Formula, Case, Theory, Remark, Result
"rearranged form of amorphous HfO2 with F, then modified (O replaced by 2 F: 1.7 per nm²)", "recoil ejection of HfF from the surface, kick along the outward surface normal applied to HfF as a unit, 1 Hf-O and 6 Hf-F surface bonds, Hf 1.76 Å beneath the topmost atom, 1.19 nm² supercell, T = 0 K", r²SCAN molecular dynamics, "not checked against measurements; it probably comes clear as an ion, and the cost of making it neutral is counted; may be off, as the trajectory didn't conserve energy well; a learned potential made the glass; the threshold for a recoil of one of its atoms alone could be quite different", threshold recoil energy (at which the Hf leaves as HfF5) 15.8 eV
initially clean Cu(111) surface with N at a coverage of 9.1 × 10¹⁴ cm⁻², "recoil ejection of N from the surface, topmost N, bonded to 3 Cu atoms of the slab, initial velocity along the outward normal, 0.66 nm² supercell, T = 0 K", r²SCAN molecular dynamics, this method missed its lab check on differences between elements' cohesive energies, threshold recoil energy 5.60 eV; ratio of the threshold recoil energy to the frozen-atom removal energy 1.03
unpassivated a-InGaZnO4, "recoil ejection of O from the surface, surface-normal outward recoil, O with 1 O-Zn / 2 O-Ga bonds to the surface, 0.90 Å below the topmost atom, lateral cell 1.16 nm², 0 K", r²SCAN molecular dynamics, not checked against measurements; a learned potential made the glass, threshold recoil energy 7.80 eV; ratio of the threshold recoil energy to the frozen-atom removal energy 1.06
Cl/TiN(100) at a coverage of 5.6 atoms/nm² on the initially bare surface, "recoil ejection of TiCl from the surface, center-of-mass impulse on TiCl along the outward normal, with its Ti atom 2.25 Å below the highest atom and 5 Ti-N bonds to the substrate, cell area 0.71 nm², T = 0 K", r²SCAN molecular dynamics, not checked against measurements; the threshold for a recoil of one of its atoms alone could be quite different, threshold recoil energy 8.23 eV; ratio of the threshold recoil energy to the frozen-atom removal energy 1.02
"α-cristobalite SiO2(101) with 4.9 single silanols per nm², then modified (added HCl: 1.2 per nm²)", "recoil ejection of H2O from the surface, kick along the outward normal to the group H2O as a whole, which has 1 O-Si bond to the surface and whose O lies 1.40 Å below the highest atom, 1.63 nm² cell at 0 K", r²SCAN molecular dynamics, "not checked against measurements; may be off, as the trajectory didn't conserve energy well; it passes close to another atom; the threshold for a recoil of one of its atoms alone could be quite different", threshold recoil energy 7.07 eV; ratio of the threshold recoil energy to the frozen-atom removal energy 1.14